Simulation summary

Compound  Case  Theory  Remark  Result
bare amorphous InGaZnO4  reacted GaMe3 (split into C2H6Ga (on O) and CH3 (on Ga)), coverage 0.86 per nm²  r²SCAN on r²SCAN+rVV10 geometries  one small patch, and a learned potential made the glass; other products may be lower  adsorbate-induced VL shift vs. the surface before adsorption -0.68 eV
methylated a-SiO2 (SiOCH model) with 2.8 Si-CH3 and 1.4 OH per nm²  reaction O-H* + RuCp2 → O-Ru(C5H5)* + CpH (RuCp2 = bis(cyclopentadienyl)ruthenium) at a full inhibitor layer of butylphosphonic acid (bound by BuPO3H2 + OH* → PC4H10O3* + H2O; 0.7 per nm²), 1.45 nm² supercell, gas pressure 10 Pa  transition-state theory on rev-vdW-DF2//r²SCAN+rVV10  not checked against measurements; one patch of a glass that a learned potential made; the slab may have a lower form; with estimated vibrations  base-10 logarithm of the unimolecular rate constant from the adsorbed state in s⁻¹ at 250 °C -10.1